Ir-site Ru (4-fold site) in Sc$_{2}$VIr$_{5}$B$_{2}$ (P4/mbm, #127) (substituted fraction x = 1/20) was studied in TM, where its electronic density of states near the Fermi level (within about 0.4 eV) equals 0.442 states/eV per atom, its spin polarization near E$_{F}$ equals 30.43 % and its highest spin magnetic moment among all atomic sites equals 0.950 μ_B. Within MS2, Ga-site Ca in beta-CoGa (25% Ca-doped) is found to have an electronic density of states near the Fermi level (within about 0.4 eV) of 0.368 states/eV per atom. Ba-site La in Ba$_{2}$MgGa$_{7}$ (P-4m2, #115) (25% La-doped) was studied in PBEsol (remark: doubtful), where its electronic density of states near the Fermi level (within about 0.4 eV) equals 0.320 states/eV per atom. Within PBEsol, N-site H in Ti$_{2}$ZnN MAX phase (substituted fraction x = 1/8) is found to have an electronic density of states near the Fermi level (within about 0.4 eV) of 0.632 states/eV per atom.